DFT results

| compound | case | theory | remark | result |
|---|---|---|---|---|
| Ru-site Cu in amorphous Ru<sub>50</sub>Zr<sub>50</sub> | mean over sites | r2SCAN meta-GGA | this method missed its lab check; a learned potential made the glass; sites were chosen for an easy hop of the host's atom | E<sub>a</sub>(vacancy hop) − E<sub>a</sub>(Ru self-hop), from barrier difference minus vacancy binding 0.13 eV |
| peracetic acid-mediated oxidation of the Si–H bond of SiH(GeH<sub>3</sub>)<sub>2</sub>-H (a molecular model of SiGe) in water | 3 further explicit waters, etchant at 1 mol/L, one-step oxidation | ωB97M-V/SMD//B3LYP-D4 | this method missed its lab check; B3LYP-D4 and ωB97M-V disagree, so the saddle may be misplaced; probably too high, as this functional overestimates saddles with a long O-O bond | gas-phase electronic energy term in the Gibbs free energy barrier ΔG‡ at 25 °C 112.1 kJ mol⁻¹; continuum solvation contribution to the Gibbs energy of activation at 25 °C -13.8 kJ mol⁻¹; ΔZPE‡ at 25 °C -4.2 kJ mol⁻¹; thermal enthalpy component of the free energy barrier at 25 °C 2.1 kJ mol⁻¹; −TΔS contribution to ΔG‡ at 25 °C 48.2 kJ mol⁻¹ |
| bare Al(111) | etch step HBr(g) → Br (on 1 Al) + H (on 3 Al) (HBr breaking its H-Br bond), 1.10 nm² cell | transition-state theory on r2SCAN+rVV10 | not checked against measurements | log10 of the rate of passing over the activation barrier in s⁻¹ per available site, gas reactant at 1 Torr, 600 °C 4.5 |
| bare (010) surface of α-MoO<sub>3</sub> | ligand transfer O* + NbCl5 → O-NbCl4* + Cl*, which hands Cl to a top Mo atom (originally bonded to 6 O), 1.29 nm² cell | rev-vdW-DF2//r2SCAN+rVV10 | not checked against measurements; other bonds change too; the slab may be too thin | energy of reaction at the most stable site found, referenced to the separated reactants 0.42 eV |
| CoCl<sub>2</sub>(10-14) facet | reaction Co* + 2 Cl* + CO(g) → Co vacancy + CoCl2(CO)(g) at a top Co atom (originally bonded to 5 Cl), 1.49 nm² cell | rev-vdW-DF2//r2SCAN+rVV10 | not checked against measurements; another spin state is close in energy | overall reaction energy per atom removed 0.93 eV |
| gas-phase dissociative electron attachment e⁻ + Nb(O)Me → NbMe + O⁻ | - | r2SCAN-D4//ωB97X-D3(BJ) | not checked against measurements | 0 K thermochemical limit for the reaction 6.13 eV |
| Si | bismuth at a substitutional site, charge +1 | PBEsol (partly with r2SCAN force constants) + T-matrix | not checked against measurements; from a small supercell, whose images affect the defect strongly | frequency of resonant phonon scattering 1.8 THz |
| a-InGaZnO<sub>4</sub> (cooling rate 3 K/ps) | Ga atom (bonded to 4 O; 3.12 Å from the defect) at an O vacancy holding one H (charge +1; as H on metal; the missing O was bonded to 2 In and 1 Zn; nearest metals Zn at 2.1 Å, In at 2.1 Å, In at 2.1 Å, Ga at 3.0 Å and Zn at 3.5 Å) | HSE06 on r2SCAN geometries | such values missed their lab check; a learned potential made the glass | ⁷¹Ga C_Q -21.8 MHz |